Simulation summary

crystal	symmetry	case	method	remark	total energy with respect to the P4mm structure [meV/atom]
cubic barium titanium oxide	-	-	LDA	doubtful: it includes the strain energy of another functional's geometry	-0.11
cubic lead titanium oxide	Pm-3m	initial space group: Pm-3m	GGA-PBE	doubtful: it includes the strain energy of another functional's geometry	25.97